Calculated properties

Cd5OS4 (space group I-4m2, no. 119) by r²SCAN -> electron effective mass m* 0.14 mₑ
Re2S3Se (space group P-1, no. 2), 2D sheet, 2-layer by r2SCAN+D3(BJ) -> electron effective mass m* 0.65 mₑ
InGeS3 (space group P-31m, no. 162) by LDA -> electron effective mass m* 0.18 mₑ
Sn2TeSeO10 (space group C2) by r²SCAN -> electron effective mass m* 0.44 mₑ
Ca3Bi3As2PSe3 (space group Cm, no. 8) by GLLB-SC -> electron effective mass m* 0.64 mₑ
ZnAlPS (space group R3m) by r²SCAN (remark: doubtful) -> electron effective mass m* 0.37 mₑ
InAlS2 (space group Pnma, no. 62) by r2SCAN+rVV10 -> electron effective mass m* 0.29 mₑ
In2AlGa3P4As2 (space group C2) by r²SCAN -> electron effective mass m* 0.11 mₑ
Tl2HgSe2 (space group Pbam, no. 55) by r²SCAN -> electron effective mass m* 0.31 mₑ
CsGeSbBr6 (space group P312, no. 149) by MGGAC -> electron effective mass m* 0.89 mₑ
LiScI4 (space group C2/m, no. 12) by sX-LDA (remark: doubtful) -> electron effective mass m* 1.11 mₑ
InGa3As2Sb2 (space group Cm, no. 8) by HSE06 (remark: doubtful: the gap is so narrow that the bands may be inverted) -> electron effective mass m* 0.03 mₑ
YAlNb2O8 (space group C2, no. 5) by r²SCAN (remark: doubtful: two programs disagree under PBEsol) -> electron effective mass m* 2.85 mₑ
Pb4TeSO10 (space group Cm, no. 8) by PBEsol -> electron effective mass m* 0.53 mₑ
AgGaP2S6 (space group C2, no. 5), 2D sheet, 2-layer by r²SCAN -> electron effective mass m* 0.43 mₑ
GaAl2AsSb2 (space group I-4m2) by HISS -> electron effective mass m* 0.13 mₑ
BaSr2V2O8 (space group R3m, no. 160) by MS0 -> electron effective mass m* 2.12 mₑ
Ba5SrTi4O14 (space group Amm2) by r²SCAN -> electron effective mass m* 0.68 mₑ
KNa3Nb4O12 (space group Im-3m, no. 229) by PBEsol (remark: doubtful) -> electron effective mass m* 0.38 mₑ
GeSe (space group R-3m, no. 166), 2D sheet, 4-layer by LDA (VWN) (remark: doubtful) -> electron effective mass m* 0.13 mₑ
Cs5KH4F2 (space group C2/m) by r²SCAN (remark: doubtful) -> electron effective mass m* 0.71 mₑ
In2Ga3P3S3 (space group Pmm2, no. 25) by PBEsol -> electron effective mass m* 0.15 mₑ
Cs2KRbIn4O4 (space group P1, no. 1) by LDA -> electron effective mass m* 0.39 mₑ
In2Al3As4Sb (space group Imm2, no. 44) by r²SCAN -> electron effective mass m* 0.09 mₑ